{"compound": "SrY2Si3O10", "space_group": "P-1, #2", "system": "point defect O_i", "method": "r2SCAN with HSE06 band edges", "remark": "further charges may be stable", "unpaired electrons (charge +1)": 1, "unpaired electrons (charge 0)": 0.00, "unpaired electrons (charge -1)": 1, "unpaired electrons (charge -2)": 0.00}
{"compound": "Ca4NiO6", "space_group": "R-3c, #167", "system": "point defect Ca_Ni", "method": "r2SCAN with HSE06 band edges", "remark": "further charges may be stable", "unpaired electrons (charge 0)": 0.00, "unpaired electrons (charge -1)": 1, "unpaired electrons (charge -2)": 0.00}